DFT results

| Crystal | System | Functional | Remark | Result |
|---|---|---|---|---|
| amorphous In-Zn-O with In:Zn = 5:1 | Zn atom (neighbours O at 1.94, 2.04, 2.11 and 2.43 Å; H at 1.75 Å; nearest metal In at 3.07 Å; 1.75 Å from the defect) at an O vacancy with one H 3.4 Å away (charge -1; as H on metal; the missing O was bonded to 3 In and 1 Zn; the metals nearest to the vacant site are In at 1.7 Å, In at 2.0 Å, In at 2.4 Å, In at 2.5 Å and Zn at 3.7 Å) | HSE06 ΔSCF on r2SCAN geometries | not checked against measurements; a learned potential made the glass; the structure isn't a minimum in HSE06; it may ionize in a larger cell; metals trap two of the electrons, and in HSE06 such forms are almost never as stable as charge +1; without the cell's charged background, about 0.2 eV higher per unit of positive charge | Zn 2p core-level binding energy shift relative to the Zn average in the defect-free film 0.51 eV |
| interstitial O near the interface of orthorhombic Hf0.5Zr0.5O2(100) on amorphous Al2O3 | 4.7 Å into the orthorhombic Hf0.5Zr0.5O2 from interface 2, bonded to 1 Hf + 2 Zr at charge 0, bonded to 2 Hf + 2 Zr at charge -2, Fermi level at the VBM of orthorhombic Hf0.5Zr0.5O2, against O2 molecules | HISS | one site in one model; the defect moves or rebonds away from this site; not checked against measurements | E^f (q = 0) 1.63 eV |
| intermediate of the gas-phase ligand exchange Sc(Me-amd)Cp2 + BH3 → ScHCp2 + BH2N(C(CH3)(NCH3))(CH3) | singlet, with both the old and the new bonds; Me-amd: N,N'-dimethylacetamidinate | ωB97X-D3(BJ) | - | separation of the boron and nitrogen atoms between which the reaction forms a bond 1.55 Å; Mayer bond order for the boron–nitrogen bond established in the course of the reaction 0.79 |
| oxygen vacancy (V_O) in amorphous indium tin zinc oxide with In:Sn:Zn = 4:1:1 | mean across sites | HISS | a learned potential made the glass; not checked against measurements; some of its traps are shallow in r2SCAN, and may ionise in a larger cell; leaves out sites that trap nothing; at some sites another trap is over 1 eV lower | (+2/0) transition level below the conduction band -0.39 eV; position of the +2/0 charge-state transition below the conduction band bottom, once each charge state has taken any downhill hop -0.57 eV; ε(+2/0) referenced downward from E_CBM, both charge states constrained to one site 0.01 eV |
| reaction Ir(MeCp)(chd)* → Ir(chd)* + (MeCp)* on Ir(211) precovered with 5.5 H per nm² | 1.82 nm² cell, chd: 1,3-cyclohexadiene | harmonic transition-state theory on RPBE//rev-vdW-DF2 | may be too fast, as any rise to the separated fragments isn't counted | base-10 logarithm of the reaction probability per incident gas molecule at 300 °C, if not blocked by the layer -4.9 |
| Mo–N bond cleavage in MoO2(OH)-NHMoO2OH (a cluster model of an oxidized molybdenum nitride surface) by HCl in aqueous solution | reactants plus 3 explicit H2O, preformed etchant complex conc. 1 M, incoming group attaches to the metal first | r2SCAN-D4/SMD//B3LYP-D4 | this method missed its lab check; the metal has fewer neighbors than in many solids, so may react far more easily than its film; the metal may hold too few waters; ωB97M-V's barriers on metals are below measured ones; forms with a further bridge, which can be much lower, were left out | overall free-energy barrier ΔG‡ (25 °C, largest climb from the reactants or any earlier minimum) 21.6 kJ/mol; base-10 logarithm of the per-bond Eyring rate in s⁻¹ at 25 °C and a pre-associated etchant concentration of 1 mol L⁻¹ 9.0 |
| free-standing Hf0.5Zr0.5O2 slab (parent phase: tetragonal P42/nmc, orientation: (112), cation layers: 7) | Miller indices referred to a 3.6 × 3.6 × 5.2 Å cell, alternating Hf and Zr planes, clean surface | r2SCAN+rVV10 | not checked against measurements; it may have no barrier to the lower form; only metastable | specific surface energy (mean of both faces) 1.92 J m-2; energy relative to the most stable structure found for this film 6 meV per cation; unsigned vacuum potential jump ΔV_vac between opposite faces 0.13 eV |
| GaN | Mn-As pair (Mn_Ga–As_N), charge -1, spin 5/2, about C3v symmetry, nucleus: As with 3 Ga at 2.25 Å and 1 Mn at 2.35 Å, part of the defect, 2.35 Å from the atom with the most spin | r2SCAN on HSE06 geometries | - | CQ(⁷⁵As) -41.5 MHz; spin density integrated over the atom's Voronoi cell 0.060 electrons |